Calculated properties

| crystal | system | method | remark | result |
|---|---|---|---|---|
| adsorbate-free W(100) | one impact of a neutral 25 eV He atom, incident along the normal, on a line that passes 0.42 Å from W at the top and 1.76 Å from W 1.5 Å below the top, slab at 0 K, at the moment of the greatest force on the projectile | r2SCAN molecular dynamics | one trajectory, not a mean | force on the projectile 98.3 eV/Å; distance from the projectile to the nearest W atom 1.02 Å; depth of the projectile (below the host's highest atom, negative above it) -0.88 Å; kinetic energy of the projectile 3.73 eV |
| adsorbate-free Pt(111) | one impact of a neutral 14.3 eV Xe atom, 45° off-normal incidence, aimed along a line 1.72 Å from one top-layer Pt atom and 1.99 Å from another, substrate temperature 0 K, at the instant of maximum force on the projectile | r2SCAN molecular dynamics | one trajectory, not a mean | force on the projectile 14.5 eV/Å; distance from the projectile to the nearest Pt atom 2.11 Å; depth of the projectile (below the host's highest atom, negative above it) -1.87 Å; kinetic energy of the projectile 9.87 eV |